First-principles data

With GGA-PBEsol, we obtain for interstitial N (N_i) in MnP-type NiSi (in the lowest-energy configuration along its migration path) (remark: a rival form or path lies close; not checked against measurements) a relaxation volume of 8.1 Å³.
Calculations on interstitial Si in Mo3Si (Pm-3n) with r²SCAN (remark: a host atom left its site as it relaxed) yield a relaxation volume (216-site supercell) of 21.5 Å³, a distance from the defect atom to the nearest Mo atom of 2.29 Å and a Bader charge of the Si defect atom of -0.34 e.
Calculations on interstitial Pt (Pt_i) in 4H-SiC (P63mc) (most stable geometry for each charge state) with DD-r2SCAN (remark: not checked against measurements) yield a relaxation volume (charge +1, Fermi level at the valence band top) of 21.4 Å³, a relaxation volume (charge +1, Fermi level at the conduction band bottom) of 21.8 Å³, a slope of the formation energy with tensile biaxial strain in the (001) plane (charge +1, Fermi level at the valence band top) of -670 meV/%, a slope of the formation energy with tensile strain under uniaxial stress along [100] (charge +1, Fermi level at the valence band top, minimum over orientations) of -291 meV/% and a slope of the formation energy with tensile strain under uniaxial stress along [100] (charge +1, Fermi level at the valence band top, maximum over orientations) of -224 meV/%.
With DD-r2SCAN, we obtain for a substitutional O dopant (O_Si) in diamond cubic Si (most stable geometry for each charge state) a relaxation volume (charge 0) of -14.2 Å³, a slope of the formation energy with tensile biaxial strain in the (001) plane (charge 0, minimum over orientations) of 3 meV/%, a slope of the formation energy with tensile biaxial strain in the (001) plane (charge 0, maximum over orientations) of 327 meV/%, a slope of the formation energy with tensile strain under uniaxial stress along [110] (charge 0, minimum over orientations) of 2 meV/% and a slope of the formation energy with tensile strain under uniaxial stress along [110] (charge 0, maximum over orientations) of 155 meV/%.
Calculations on a Ni substitutional on Ga (Ni_Ga) in α-GaN (most stable geometry for each charge state) with r²SCAN (remark: not checked against measurements) yield a relaxation volume (charge 0) of -0.7 Å³, a slope of the formation energy with tensile biaxial strain in the (001) plane (charge 0) of 15 meV/% and a slope of the formation energy with tensile strain under uniaxial stress along [100] (charge 0) of 5 meV/%.
With HSE, we obtain for the complex formed by an Al substitutional on Hf and a N substitutional on O (Al_Hf–N_O) in monoclinic HfO2 (most stable geometry for each charge state) (remark: not checked against measurements) a relaxation volume (charge +2, Fermi level at the valence band top) of -1.0 Å³, a relaxation volume (charge +2, Fermi level at the conduction band bottom) of -0.9 Å³, a slope of the formation energy with tensile biaxial strain in the (001) plane (charge +2, Fermi level at the valence band top) of -67 meV/% and a slope of the formation energy with tensile strain under uniaxial stress along [100] (charge +2, Fermi level at the valence band top) of -33 meV/%.
Calculations on interstitial Mn in zinc-blende SiGe (F-43m) (an ordered alloy, in its lowest form at each charge) with HSE (remark: not checked against measurements) yield a relaxation volume (charge +2, Fermi level at the valence band top) of 13.9 Å³, a relaxation volume (charge +2, Fermi level at the conduction band bottom) of 8.2 Å³, a slope of the formation energy with tensile biaxial strain in the (001) plane (charge +2, Fermi level at the valence band top) of -95 meV/% and a slope of the formation energy with tensile strain under uniaxial stress along [110] (charge +2, Fermi level at the valence band top) of -46 meV/%.
Calculations on F on O's site next to P on Si's site in α-quartz SiO2 (P3221) (in its lowest form at each charge) with DD-r2SCAN (remark: not checked against measurements) yield a relaxation volume (charge -2, Fermi level at the valence band top) of 6.3 Å³, a relaxation volume (charge -2, Fermi level at the conduction band bottom) of -35.1 Å³, a slope of the formation energy with tensile biaxial strain in the (001) plane (charge -2, Fermi level at the valence band top) of -77 meV/%, a slope of the formation energy with tensile strain under uniaxial stress along [100] (charge -2, Fermi level at the valence band top, minimum over orientations) of -73 meV/% and a slope of the formation energy with tensile strain under uniaxial stress along [100] (charge -2, Fermi level at the valence band top, maximum over orientations) of -3 meV/%.